Calculated properties

crystal; system; functional; remark; result
anatase TiO2 with 1 Mg for Ti and 2 F for O in 16 formula units; lowest arrangement found, stress-free, space group C2, the ideal anatase cell's axes a ≤ b; PBEsol on r²SCAN+rVV10 geometries; not checked against measurements; "average a-axis dynamical effective charge of magnesium 2.29 e; bb component of the Born effective charge tensor averaged over Mg sites 2.29 e; mean Mg Born charge Z* parallel to the c axis 2.60 e; average a-axis dynamical effective charge of titanium 6.34 e; bb component of the Born effective charge tensor averaged over Ti sites 6.34 e; mean Ti Born charge Z* parallel to the c axis 5.45 e"
Mg-substituted perovskite SrTiO₃ (1 Mg on Sr sites per 4 formula units); stress-free, space group Pm, pseudocubic axes a ≤ b ≤ c; PBEsol on r²SCAN+rVV10 geometries; not checked against measurements; "average a-axis dynamical effective charge of magnesium 2.28 e; bb component of the Born effective charge tensor averaged over Mg sites 2.33 e; mean Mg Born charge Z* parallel to the c axis 2.31 e; average a-axis dynamical effective charge of strontium 2.45 e; bb component of the Born effective charge tensor averaged over Sr sites 2.46 e; mean Sr Born charge Z* parallel to the c axis 2.65 e"
rutile-structured TiO₂ with Ti-site co-substitution of 1 Mg and 1 W per 8-f.u. supercell; lowest-energy arrangement identified, zero stress, space group P1, ideal rutile cell setting with a ≤ b; PBEsol on r²SCAN+rVV10 geometries; not checked against measurements; "average a-axis dynamical effective charge of magnesium 2.21 e; bb component of the Born effective charge tensor averaged over Mg sites 2.17 e; mean Mg Born charge Z* parallel to the c axis 2.74 e; average a-axis dynamical effective charge of oxygen -2.88 e; bb component of the Born effective charge tensor averaged over O sites -2.88 e; mean O Born charge Z* parallel to the c axis -3.18 e"
Mg-doped rutile TiO₂ with 1 Mg replacing Ti and 1 O vacancy per 8 formula units; lowest-energy configuration found, (110) film under -2% biaxial strain, space group Cm, ideal rutile axes with a ≤ b; PBEsol on r²SCAN+rVV10 geometries; "not checked against measurements; for one orientation of the dopants"; "average a-axis dynamical effective charge of magnesium 2.33 e; bb component of the Born effective charge tensor averaged over Mg sites 2.33 e; mean Mg Born charge Z* parallel to the c axis 2.34 e; average a-axis dynamical effective charge of titanium 5.40 e; bb component of the Born effective charge tensor averaged over Ti sites 5.40 e; mean Ti Born charge Z* parallel to the c axis 6.31 e"